{"compound": "thermal ALD of CoSi2 on Si-terminated CoSi2(111) from Co(iPr-amd)2, then SiCl4, then H2", "system": "doses: 10 Pa for 2 s then 100 Pa for 10 s then 100 Pa for 10 s, with 5 s purges, iPr-amd: N,N'-diisopropylacetamidinate", "method": "a mean-field microkinetic model on r2SCAN+rVV10//rev-vdW-DF2 (worse than guessing on published processes)", "remark": "this model missed its lab check; growth from the precursor alone may be false; the precursor already loosens a ligand as it lands; the model has no sink for the precursor's carbon, so any that stays limits growth; the precursor may be bound too weakly, as this method favours another spin; saturation is unsure, as dense layers rebuild the surface; self-limited growth, off the film's composition, with solid C favoured", "net per-cycle Co growth at 300 °C [atoms/nm²]": 0.92, "net per-cycle Si growth at 300 °C [atoms/nm²]": 0.00}